compound	system	functional	remark	Ea along the proposed path (from the adsorbed reactant) [eV]
the reaction NiCl* → Ni* + Cl* on Al/Ni-terminated NiAl(110) precovered with 7.5 AlCl per nm²	0.94 nm² cell	rev-vdW-DF2	this method missed its lab check on clean surfaces' barriers; the layer rearranges into a higher form than its reference, and a lower one may exist; the barrier may be far too high, as the top wasn't joined to the reactant; no saddle, as the path falls straight to the products	0.74